DFT results

monoclinic HfO<sub>2</sub> (P2<sub>1</sub>/c, No. 14), (S<sub>O</sub>–Nb<sub>Hf</sub>) defect complex, charge -1, spin 1, on the O site with 3 Hf at a mean 2.08 Å, about C1 symmetry, nucleus: Nb with 6 O at 2.16 to 2.25 Å and 1 S at 2.34 Å, part of the defect and with the most spin; PBEsol on HSE06 geometries (remark: transition-metal guests' couplings missed their lab check; the orbital term is left out, and may be large); dipolar ⁹³Nb hyperfine coupling T (A∥ = A<sub>iso</sub> + 2T) 23.5 MHz